Simulation summary

PBEsol gives a Fe4MnNi5(110) slab (space group P4/m, #83) (3.9 Å thick) a WF of 4.33 eV.
HSE03 predicts that a Ga4Mn5Zn(101) slab (space group P4/mmm, #123) (7.9 Å thick) has a WF of 4.04 eV.
HSE06 predicts that an Al4NiPt2(10-10) slab (space group R-3m, #166) (6.0 Å thick) has a WF of 4.21 eV.
PBEsol gives the (10-10) surface of PdNi5 (space group P-3m1) (8.8 Å film) a WF of 4.96 eV.
PBEsol predicts that a film, in (110) orientation, of Au2HfZn (≈9-Å-thick layer) has a WF of 4.67 eV.
HSE06 predicts that the (11-20) surface of HfCu2 (space group P6/mmm) (8.4 Å film) has a WF of 4.11 eV.
r2SCAN+rVV10 gives the (101) surface of La3Zn2 (space group I4/mmm) (3.7 Å film) a WF of 2.81 eV.
HSE06 gives a film, in (101) orientation, of Rh2SnY3 (~10 Å thick, indexed on the ordered crystal's axes) a WF of 3.07 eV.
r2SCAN+rVV10 gives the (100) surface of ScNbSi (space group P4/nmm) (5.8 Å film) a WF of 3.77 eV.
r2SCAN+D3(BJ) predicts that a neutral P-on-Si antisite in a sheet of SiP (64-atom cell) (remark: doubtful) has a WF of 4.24 eV.
PBEsol gives a MoRuV(110) slab (space group P4/nmm, #129) (8.5 Å thick) a WF of 4.71 eV.
AM05 predicts that a PdTa(110) slab (space group P4/mmm, #123) (5.9 Å thick) has a WF of 4.00 eV.